## a-HfO₂ (6.7 F/nm²), surface Hf atom (bonded to 6 O, and to Cl of the adsorbate; 3.9 Å below the adsorbate-free surface's top heavy atom) beside intact adsorbed TiCl4, adsorbate coverage of 0.84 per nm²
HSE06 ΔSCF on r2SCAN+rVV10 geometries results
remark: its lab check passed, but had no case like this; one small patch, and a learned potential made the glass; the surface is metastable, as it has a lower form; its calibration, in a metal, may not carry over; a bond of the surface opens; less sure for a transition metal in a compound
core-level Hf 4f7/2 binding energy (from the vacuum level of the adsorbate-free surface, calibrated to one measured line): 22.44 eV